Simulation summary

* MoS7SeW3 [No. 156]: SevenNet-0 (machine-learned potential) (remark: doubtful: it includes the strain energy of another functional's geometry) formation energy from the elements -0.85 eV/atom
* Co6Ge6Mg [No. 191]: DFT-PBEsol formation energy from the elements -0.32 eV/atom
* Cd2IP [No. 156]: DFT-PBE formation energy from the elements -0.30 eV/atom
* YAlO3 [R-3c]: DFT-r2SCAN (remark: doubtful: it includes the strain energy of another functional's geometry) formation energy from the elements -3.68 eV/atom; vs experiment: YAlO3 (perovskite, Pnma): formation enthalpy -1813.4 kJ/mol (298 K)
* BiInPt2Y [No. 129]: DFT-PBEsol formation energy from the elements -0.51 eV/atom
* BeSbSe3 [R-3]: PET-OMAD-S+D3(BJ) (machine-learned potential) formation energy from the elements -0.08 eV/atom
* AsIn2Sb [No. 156]: PBEsol+D3 formation energy from the elements -0.12 eV/atom
* Ba2ZrNbO6 [P4/mmm]: DFT-PBE formation energy from the elements -3.05 eV/atom
* PtSSe3Zr [No. 6]: DFT (LDA) (remark: doubtful: it includes the strain energy of another functional's geometry) formation energy from the elements -0.87 eV/atom
* C2Ge2Si3Sn [No. 38]: DFT-PBEsol formation energy from the elements 0.38 eV/atom
* PbSn [No. 13]: DFT-PBE formation energy from the elements 0.09 eV/atom
* In6O [No. 166]: MACE-MPA-0 (machine-learned potential) formation energy from the elements -0.21 eV/atom
* F4KMnRb [No. 107]: DFT-r2SCAN (remark: doubtful: it includes the strain energy of another functional's geometry) formation energy from the elements -3.00 eV/atom
* CMoNTa [No. 160]: SevenNet-0 (machine-learned potential) formation energy from the elements -0.51 eV/atom
* WMoS2Se2 [Pm]: PBE+D3(BJ) formation energy from the elements -0.80 eV/atom
* Ba2HgMnO4 [No. 123]: DFT-PBEsol formation energy from the elements -1.99 eV/atom